First-principles data

| Compound | Symmetry | System | Theory | Remark | Work function [eV] |
|---|---|---|---|---|---|
| Au3InAl | P21/m, no. 11 | (010) surface, 8.5-Å-thick slab | PBEsol | - | 4.58 |
| TiPdNiAu | I-4m2, no. 119 | (100) surface, 7.7-Å-thick slab | r²SCAN+rVV10 | - | 4.58 |
| CaRh2GaGe | P4/nmm, no. 129 | (100) surface, 4.1-Å-thick slab | PBEsol | - | 3.51 |
| WAgCu | I4mm | (110) surface, 13.5 Å film | HSE12 | - | 4.28 |
| HfTiGe | P-62m, no. 189 | (10-10) surface, 18.2-Å-thick slab | PBEsol | - | 3.91 |
| MnSnSe4 | C2/m, no. 12 | two-dimensional crystal, 1-layer slab | v2-sregTM | doubtful | 5.82 |
| Hf2Se | P63/mmc, no. 194 | (10-10) surface, 11.8-Å-thick slab | r2SCAN | - | 4.01 |
| PtCu5Zn6 | Immm, no. 71 | (001) surface, 5.7-Å-thick slab | SG4 | - | 4.35 |